Compound  Case  Functional  Remark  Result
*CH3CH2C → *CH3CHC + *H over Ir(100)  -  RPBE//rev-vdW-DF2  -  activation energy from the adsorbed reactant 0.80 eV
SiH4* → SiH3* + H* on Rh(111) with 2.5 Me-amd per nm²  1.57 nm² cell, Me-amd: N,N'-dimethylacetamidinate  rev-vdW-DF2  this method missed its lab check on clean surfaces' barriers; it may split as it lands; the path may rise further; only an estimate, as no saddle converged  activation energy from the adsorbed reactant 0.11 eV
*HCHO → *CH2 + *O on CO*-precovered Ru(0001), 9.8 CO* nm⁻²  slab area 1.02 × 10⁻¹⁴ cm² per cell  rev-vdW-DF2  this method missed its lab check on clean surfaces' barriers  activation energy from the adsorbed reactant 1.03 eV; reverse barrier referenced to the products adsorbed separately 1.81 eV; ΔE_TS relative to the clean surface (gas-phase reference for both) 0.46 eV
reaction Al(CH3CH(CH2)CH3)3* → Al(CH3CH(CH2)CH3)2* + CH3CH(CH2)CH3* on Al-terminated RuAl(100) precovered with 2.5 (Cp) per nm²  slab area 1.61 × 10⁻¹⁴ cm² per cell  rev-vdW-DF2  this method missed its lab check on clean surfaces' barriers  activation energy from the adsorbed reactant 0.77 eV; apparent activation barrier, referenced to the gas-phase reactant -0.16 eV
the reaction MoO2(acac)2* → MoO2(CH3C(O)CC(CH3)O)(acac)* + H* on Mo(110) precovered with 4.6 NH per nm²  1.75 nm² cell, acac: acetylacetonate  RPBE//rev-vdW-DF2  -  activation energy from the adsorbed reactant 0.68 eV; apparent activation barrier, referenced to the gas-phase reactant -1.25 eV; ΔE_TS relative to the clean surface (gas-phase reference for both) 0.79 eV
the reaction Co(tmeda)Cl2* → CoCl2* + tmeda* on Si-terminated CoSi2(111) precovered with 2.7 N(CH3)2 per nm²  1.49 nm² cell, tmeda: tetramethylethylenediamine  optB88-vdW//rev-vdW-DF2  the same calculation in rev-vdW-DF2 missed its lab check on clean surfaces' barriers; a bond is so stretched that an adsorbate may be little more than its pieces; includes a transfer of charge that depends on the cell, and is probably overstated; DFT didn't follow the whole path; further bonds break past the saddle  activation energy from the adsorbed reactant 0.76 eV
hydrogen loss from adsorbed CH3CH2CH2CH3 (CH3CH2CH2CH3* → CH3CH2CH2CH2* + H*) on the Si/Ti-terminated C54-TiSi2(131) slab with bulk axes a < b < c  -  RPBE//rev-vdW-DF2  the barrier may be too low, as DFT didn't follow the whole path; the reactant is unbound in this method, so this means little  activation energy from the adsorbed reactant 1.01 eV
reaction AlCpI* → Al(Cp)* + I* on Al-terminated NiAl(100)  -  optB88-vdW//rev-vdW-DF2  the same calculation in rev-vdW-DF2 missed its lab check; an adsorbate's ring lies on the surface, and has nearly left its metal  activation energy from the adsorbed reactant 0.17 eV